Compound; Symmetry; Method; Energy separation of the spin-split valence bands [meV]; Linear spin-splitting coefficient for holes [eV Å]; Conduction band spin-splitting energy [meV]; Spin-splitting strength α in the conduction band [eV Å]
LaCuSnS3; P21/m; r²SCAN+SOC; 0.00; 0.00; 0.00; 0.00